First-principles data

Within GGA-PBEsol, BaPbHf₂O₆ (Pmm2) is found to have a ρ of 9.354 g/cc, a mean nearest-neighbour distance of 2.163 Å, a cell length a of 4.125 Å, a cell parameter along the b axis of 5.839 Å, a unit-cell edge length c of 5.878 Å and an average of the 6 shortest interatomic distances from the Hf site of 2.073 Å.
Within GGA-PBE, BaWGe (P4/nmm) is found to have a ρ of 7.388 g/cc, a mean nearest-neighbour distance of 2.847 Å, a cell length a of 3.956 Å, a unit-cell edge length c of 11.31 Å and an average of the 4 shortest interatomic distances from the W site of 2.664 Å.